Simulation summary

Task: estimate the r²SCAN result for La2IrPdP2 (space group P-6m2, #187) (remark: metallic, and in good metals electrons carry most of the heat).
Answer: bulk/shear modulus ratio 2.75, longitudinal wave velocity 4.60 km s⁻¹, transverse wave speed cT 2.28 km s⁻¹, Debye sound velocity vD 2.56 km s⁻¹, Debye temperature (ΘD) 276 K and κ_min 0.67 W m-1 K-1

Q: What does r²SCAN give for CuAl (space group Pnma, #62)?
A: The dNN(Cu–Al) is 2.49 Å.

Q: What does r²SCAN+rVV10 give for Rb2NpPu2Se6 (space group C2/m, #12)?
A: The E_VBM − E_VBM(opposite spin) is 1.14 eV and the opposite-spin CBM relative to the overall CBM is 0.95 eV.

Q: What does r²SCAN+rVV10 give for CdI3 (space group C2, #5)?
A: The ΔHf is -0.50 eV/atom.

Task: estimate the r²SCAN result for AuSb2Se (space group C2/m).
Answer: R at λ = 450 nm 78 %, R at λ = 550 nm 85 %, R at λ = 633 nm 87 % and R at λ = 650 nm 87 %

Q: What does r²SCAN give for Sr2ZrPd3Sb4 (space group P-4m2, #115)?
A: The Zr quadrupolar coupling magnitude is 8.29 MHz and the highest zero-field quadrupole resonance frequency of the Zr nuclei is 2.49 MHz.

Task: estimate the r²SCAN result for Pd7Cu2Zn2 (space group C2/m, #12).
Answer: avg. Bader vol. (Pd) 16.1 Å^3, avg. Bader vol. (Cu) 11.3 Å^3 and avg. Bader vol. (Zn) 10.5 Å^3

Q: What does r²SCAN give for Zn2GaAl6 (space group C2/m)?
A: The ΔHf is 0.10 eV/atom.

Task: estimate the HSE result for KMnAs2O7 (space group P-1, #2).
Answer: largest sphere-integrated Mn moment magnitude 3.35 Bohr magnetons

Task: estimate the r²SCAN result for Rb6Au3O (space group R-3, #148).
Answer: (ρλ)_max (worst transport axis) 98.6 ×10⁻¹⁶ Ω m²

Q: What does r²SCAN+rVV10 give for Mo3Se4S2 (space group P3m1, #156)?
A: The ρ_calc is 6.05 g/cc.

Task: estimate the r²SCAN shifted to the HSE06 gap result for PbPd(BO3)2 (space group R-3, #148).
Answer: refractive index for 589 nm light polarised normal to the c axis 2.75 and n (E ∥ c, λ = 589 nm) 2.56

Task: estimate the r²SCAN result for YNiGa3 (space group I-4m2, #119).
Answer: (ρλ)_max (worst transport axis) 14.0 ×10⁻¹⁶ Ω m²

Q: What does r²SCAN give for ordered Hf0.5Zr1.5Cu (space group P4mm, #99)?
A: The volume per atom is 19.1 A^3/atom.

Q: What does r²SCAN give for Ni2PdSi (space group Cmcm)?
A: The rigidity modulus is 67.6 GPa, the Young's modulus of elasticity is 182 GPa, the Poisson's ratio ν is 0.35, the ρ_calc is 8.67 g/cc, the hydrostatic bulk modulus is 201 GPa and the universal elastic anisotropy index is 0.58.

Q: What does r²SCAN+U give for Co3In2O8 (space group C2/m, #12)?
A: The hydrostatic bulk modulus is 198 GPa.